According to r2SCAN shifted to the HSE06 gap with spin–orbit coupling, orthorhombic C₄H₄O₆Pb (No. 19) has an optical absorption edge at 1 μm⁻¹ (direct transitions only) of 5.08 eV, a computed excess of the optical onset over the energy gap of 0.11 eV, an optical absorption edge at 10 μm⁻¹ (direct transitions only) of 5.44 eV, a direct-transition absorption coefficient α(589 nm) of 0.00 per μm and an ideal solar cell efficiency for a 0.5 μm thick absorber with direct absorption only of 0.0 %.
According to r2SCAN+rVV10 shifted to the HSE06 gap, monoclinic Rb₃AlS₃ (No. 12) has an optical absorption edge at 1 μm⁻¹ (direct transitions only) of 4.28 eV, a computed excess of the optical onset over the energy gap of 0.45 eV, an optical absorption edge at 10 μm⁻¹ (direct transitions only) of 4.73 eV, a direct-transition absorption coefficient α(589 nm) of 0.00 per μm and an ideal solar cell efficiency for a 0.5 μm thick absorber with direct absorption only of 0.0 %.
According to r2SCAN shifted to the HSE06 gap, monoclinic CuMgSi₂O₆ (No. 15) has an optical absorption edge at 1 μm⁻¹ (direct transitions only) of 3.89 eV, a computed excess of the optical onset over the energy gap of 0.05 eV, an optical absorption edge at 10 μm⁻¹ (direct transitions only) of 4.55 eV, a direct-transition absorption coefficient α(589 nm) of 0.00 per μm and an ideal solar cell efficiency for a 0.5 μm thick absorber with direct absorption only of 0.1 %.
According to r2SCAN+rVV10 shifted to the HSE06 gap, monoclinic Cs₃Sr₂PaS₆ (No. 12) has an optical absorption edge at 1 μm⁻¹ (direct transitions only) of 3.73 eV, a computed excess of the optical onset over the energy gap of 0.28 eV, an optical absorption edge at 10 μm⁻¹ (direct transitions only) of 3.79 eV, a direct-transition absorption coefficient α(589 nm) of 0.00 per μm and an ideal solar cell efficiency for a 0.5 μm thick absorber with direct absorption only of 0.8 %.
According to r2SCAN+rVV10 shifted to the HSE06 gap, trigonal Cs₂GdYS₄ (No. 164) has an optical absorption edge at 1 μm⁻¹ (direct transitions only) of 3.64 eV, a computed excess of the optical onset over the energy gap of 0.52 eV, an optical absorption edge at 10 μm⁻¹ (direct transitions only) of 3.79 eV, a direct-transition absorption coefficient α(589 nm) of 0.00 per μm and an ideal solar cell efficiency for a 0.5 μm thick absorber with direct absorption only of 1.2 %.
At the r2SCAN+U shifted to the HSE06 gap level, orthorhombic Mg₂VO₃ (No. 71) shows an optical absorption edge at 1 μm⁻¹ (direct transitions only) of 4.52 eV, a computed excess of the optical onset over the energy gap of 1.26 eV, an optical absorption edge at 10 μm⁻¹ (direct transitions only) of 4.94 eV, a direct-transition absorption coefficient α(589 nm) of 0.00 per μm and an ideal solar cell efficiency for a 0.5 μm thick absorber with direct absorption only of 0.1 %.
According to r2SCAN shifted to the HSE06 gap, low-temperature LiGaSi₂O₆ clinopyroxene has an optical absorption edge at 1 μm⁻¹ (direct transitions only) of 6.96 eV, a computed excess of the optical onset over the energy gap of 0.38 eV, an optical absorption edge at 10 μm⁻¹ (direct transitions only) of 7.85 eV, a direct-transition absorption coefficient α(589 nm) of 0.00 per μm and an ideal solar cell efficiency for a 0.5 μm thick absorber with direct absorption only of 0.0 %.
At the r2SCAN+U+rVV10 shifted to the HSE06 gap level, monoclinic NaMgMnBr₅ (No. 15) shows an optical absorption edge at 1 μm⁻¹ (direct transitions only) of 4.80 eV, a computed excess of the optical onset over the energy gap of 0.10 eV, an optical absorption edge at 10 μm⁻¹ (direct transitions only) of 5.29 eV, a direct-transition absorption coefficient α(589 nm) of 0.00 per μm and an ideal solar cell efficiency for a 0.5 μm thick absorber with direct absorption only of 0.0 %.
At the r2SCAN shifted to the HSE06 gap level, monoclinic GaSi₃C₃N (No. 6) shows an optical absorption edge at 1 μm⁻¹ (direct transitions only) of 4.63 eV, a computed excess of the optical onset over the energy gap of 1.03 eV, an optical absorption edge at 10 μm⁻¹ (direct transitions only) of 5.36 eV, a direct-transition absorption coefficient α(589 nm) of 0.00 per μm and an ideal solar cell efficiency for a 0.5 μm thick absorber with direct absorption only of 0.0 %.
At the r2SCAN+U shifted to the HSE06 gap level, trigonal LiMnVF₆ (No. 150) shows an optical absorption edge at 1 μm⁻¹ (direct transitions only) of 5.44 eV, a computed excess of the optical onset over the energy gap of 1.75 eV, an optical absorption edge at 10 μm⁻¹ (direct transitions only) of 6.79 eV, a direct-transition absorption coefficient α(589 nm) of 0.00 per μm and an ideal solar cell efficiency for a 0.5 μm thick absorber with direct absorption only of 0.2 %.
At the r2SCAN+rVV10 shifted to the HSE06 gap level, orthorhombic Cs₃Br₂F (No. 63) shows an optical absorption edge at 1 μm⁻¹ (direct transitions only) of 5.49 eV, a computed excess of the optical onset over the energy gap of 0.42 eV, an optical absorption edge at 10 μm⁻¹ (direct transitions only) of 6.55 eV, a direct-transition absorption coefficient α(589 nm) of 0.00 per μm and an ideal solar cell efficiency for a 0.5 μm thick absorber with direct absorption only of 0.0 %.
At the r2SCAN shifted to the HSE06 gap level, monoclinic ScVO₄ (No. 12) shows an optical absorption edge at 1 μm⁻¹ (direct transitions only) of 3.96 eV, a computed excess of the optical onset over the energy gap of 0.13 eV, an optical absorption edge at 10 μm⁻¹ (direct transitions only) of 4.04 eV, a direct-transition absorption coefficient α(589 nm) of 0.00 per μm and an ideal solar cell efficiency for a 0.5 μm thick absorber with direct absorption only of 0.0 %.
According to r2SCAN shifted to the HSE06 gap, wurtzite BeTe has an optical absorption edge at 1 μm⁻¹ (direct transitions only) of 4.14 eV, a computed excess of the optical onset over the energy gap of 1.22 eV, an optical absorption edge at 10 μm⁻¹ (direct transitions only) of 4.44 eV, a direct-transition absorption coefficient α(589 nm) of 0.00 per μm and an ideal solar cell efficiency for a 0.5 μm thick absorber with direct absorption only of 0.0 %.
According to r2SCAN shifted to the HSE06 gap with spin–orbit coupling, trigonal Tl₃Bi(PO₄)₂ (No. 164) has an optical absorption edge at 1 μm⁻¹ (direct transitions only) of 4.22 eV, a computed excess of the optical onset over the energy gap of 0.06 eV, an optical absorption edge at 10 μm⁻¹ (direct transitions only) of 4.37 eV, a direct-transition absorption coefficient α(589 nm) of 0.00 per μm and an ideal solar cell efficiency for a 0.5 μm thick absorber with direct absorption only of 0.0 %.
According to r2SCAN shifted to the HSE06 gap, monoclinic Ba₂MgO₃ (No. 15) has an optical absorption edge at 1 μm⁻¹ (direct transitions only) of 5.28 eV, a computed excess of the optical onset over the energy gap of 0.19 eV, an optical absorption edge at 10 μm⁻¹ (direct transitions only) of 5.60 eV, a direct-transition absorption coefficient α(589 nm) of 0.00 per μm and an ideal solar cell efficiency for a 0.5 μm thick absorber with direct absorption only of 0.0 %.
According to r2SCAN+U shifted to the HSE06 gap, tetragonal MgNiO₂ (No. 141) has an optical absorption edge at 1 μm⁻¹ (direct transitions only) of 5.26 eV, a computed excess of the optical onset over the energy gap of 0.26 eV, an optical absorption edge at 10 μm⁻¹ (direct transitions only) of 5.42 eV, a direct-transition absorption coefficient α(589 nm) of 0.00 per μm and an ideal solar cell efficiency for a 0.5 μm thick absorber with direct absorption only of 0.0 %.
According to r2SCAN+U shifted to the HSE06 gap, trigonal Li₂BaMnV₂O₈ (No. 147) has an optical absorption edge at 1 μm⁻¹ (direct transitions only) of 3.74 eV, a computed excess of the optical onset over the energy gap of 0.00 eV, an optical absorption edge at 10 μm⁻¹ (direct transitions only) of 3.85 eV, a direct-transition absorption coefficient α(589 nm) of 0.00 per μm and an ideal solar cell efficiency for a 0.5 μm thick absorber with direct absorption only of 0.4 %.
According to r2SCAN+rVV10 shifted to the HSE06 gap, Tl2ThI4Br2 (C2/m) has an optical absorption edge at 1 μm⁻¹ (direct transitions only) of 3.92 eV, a computed excess of the optical onset over the energy gap of 0.33 eV, an optical absorption edge at 10 μm⁻¹ (direct transitions only) of 4.23 eV, a direct-transition absorption coefficient α(589 nm) of 0.00 per μm and an ideal solar cell efficiency for a 0.5 μm thick absorber with direct absorption only of 0.1 %.
According to r2SCAN+rVV10 shifted to the HSE06 gap, monoclinic Cd₃In₂Br₈ (No. 12) has an optical absorption edge at 1 μm⁻¹ (direct transitions only) of 3.15 eV, a computed excess of the optical onset over the energy gap of 0.11 eV, an optical absorption edge at 10 μm⁻¹ (direct transitions only) of 3.56 eV, a direct-transition absorption coefficient α(589 nm) of 0.00 per μm and an ideal solar cell efficiency for a 0.5 μm thick absorber with direct absorption only of 2.9 %.
At the r2SCAN shifted to the HSE06 gap level, tetragonal CaBi₂S₂F₄ (No. 139) shows an optical absorption edge at 1 μm⁻¹ (direct transitions only) of 3.07 eV, a computed excess of the optical onset over the energy gap of 0.24 eV, an optical absorption edge at 10 μm⁻¹ (direct transitions only) of 3.29 eV, a direct-transition absorption coefficient α(589 nm) of 0.00 per μm and an ideal solar cell efficiency for a 0.5 μm thick absorber with direct absorption only of 3.5 %.
According to r2SCAN+rVV10 shifted to the HSE06 gap, C16H16ClNO3S (P21) has an optical absorption edge at 1 μm⁻¹ (direct transitions only) of 4.28 eV, a computed excess of the optical onset over the energy gap of 0.03 eV, an optical absorption edge at 10 μm⁻¹ (direct transitions only) of 5.06 eV, a direct-transition absorption coefficient α(589 nm) of 0.00 per μm and an ideal solar cell efficiency for a 0.5 μm thick absorber with direct absorption only of 0.0 %.
According to r2SCAN shifted to the HSE06 gap, trigonal CsVMoO₆ (No. 143) has an optical absorption edge at 1 μm⁻¹ (direct transitions only) of 4.37 eV, a computed excess of the optical onset over the energy gap of 0.11 eV, an optical absorption edge at 10 μm⁻¹ (direct transitions only) of 4.50 eV, a direct-transition absorption coefficient α(589 nm) of 0.00 per μm and an ideal solar cell efficiency for a 0.5 μm thick absorber with direct absorption only of 0.0 %.
According to r2SCAN shifted to the HSE06 gap, EuY3(PO4)4 (Cm) has an optical absorption edge at 1 μm⁻¹ (direct transitions only) of 3.56 eV, a computed excess of the optical onset over the energy gap of 0.00 eV, an optical absorption edge at 10 μm⁻¹ (direct transitions only) of 9.52 eV, a direct-transition absorption coefficient α(589 nm) of 0.00 per μm and an ideal solar cell efficiency for a 0.5 μm thick absorber with direct absorption only of 0.9 %.
At the r2SCAN+U+rVV10 shifted to the HSE06 gap level, trigonal KNaFe₂Br₈ (No. 147) shows an optical absorption edge at 1 μm⁻¹ (direct transitions only) of 3.17 eV, a computed excess of the optical onset over the energy gap of 0.07 eV, an optical absorption edge at 10 μm⁻¹ (direct transitions only) of 3.29 eV, a direct-transition absorption coefficient α(589 nm) of 0.00 per μm and an ideal solar cell efficiency for a 0.5 μm thick absorber with direct absorption only of 3.0 %.